Within DD-RSH-CAM, the point defect Pd_As in monoclinic As2Se3 (on the 4e site with 3 Se neighbours at a mean 2.42 Å) is found to have a r_min(Pd–Se), charge state q = -2 of 2.48 Å, a magnitude of the Pd displacement from its lattice site for defect charge -2 of 0.23 Å, a r_min(Pd–Se), charge state q = -3 of 2.40 Å and a magnitude of the Pd displacement from its lattice site for defect charge -3 of 1.19 Å.